{"formula": "MgGaAlSe₃Te", "sg": "P1, #1", "xc": "r²SCAN", "θD from the mean sound velocity [K]": 240.2}
{"formula": "Rb₃AuI₂", "sg": "I4/mmm, #139", "xc": "PBEsol", "θD from the mean sound velocity [K]": 102.3}
{"formula": "Au₂AsPO₈", "sg": "C2, #5", "xc": "r²SCAN", "θD from the mean sound velocity [K]": 228.9}
{"formula": "YAgS₂", "sg": "P3m1, #156", "xc": "PBEsol", "θD from the mean sound velocity [K]": 237.7}
{"formula": "CoTeO₃", "sg": "Pnma, #62", "xc": "HSE06", "remark": "not the ground state", "θD from the mean sound velocity [K]": 414.0}
{"formula": "BaCu₂In", "sg": "R3̄m, #166", "xc": "PBEsol", "θD from the mean sound velocity [K]": 202.8}
{"formula": "Ta₂Co₃Ru", "sg": "R3̄m, #166", "xc": "PET-OMat-S (machine-learned potential)", "θD from the mean sound velocity [K]": 399.8}
{"formula": "Ti₂Co₃Ir₂Pt", "sg": "C2/m, #12", "xc": "SOGGA", "θD from the mean sound velocity [K]": 484.5}
{"formula": "LuScNb₂O₈", "sg": "P2, #3", "xc": "SevenNet-0 (machine-learned potential)", "θD from the mean sound velocity [K]": 419.1}
{"formula": "HfZr₅N₆", "sg": "P6̄2m, #189", "xc": "PET-OMat-S (machine-learned potential)", "θD from the mean sound velocity [K]": 524.4}
{"formula": "MgSnFeF₆", "sg": "C2, #5", "xc": "PBEsol", "θD from the mean sound velocity [K]": 320.2}
{"formula": "ordered Sn₀.₂₅Ge₀.₇₅S₀.₂₅Te₀.₂₅Se₀.₅", "sg": "Pm, #6", "xc": "PBEsol", "θD from the mean sound velocity [K]": 254.1}